Simulation summary

r2SCAN+rVV10 predicts that polar orthorhombic (Pca21) Hf0.75Zr0.25O2 with La on 6.25% of the cation sites and compensating vacancies on 1.56% of the O sites (stress-free, one quasi-random Hf23Zr7La2O63 cell) has a mean Bader charge on La atoms of 2.14 e, a mean Bader charge on Hf atoms of 2.73 e, a mean Bader charge on Zr atoms of 2.68 e and a mean Bader charge on O atoms of -1.36 e.
r2SCAN+rVV10 gives ZrO2:La (6.25 cat%) in the monoclinic P21/c phase with compensating V_O on 1.56% of sites (on a (001) polar-phase template at +3% epitaxial strain, in its own energetically favored orientation, one Zr30La2O63 quasirandom configuration) a mean Bader charge on La atoms of 2.14 e, a mean Bader charge on Zr atoms of 2.68 e and a mean Bader charge on O atoms of -1.34 e.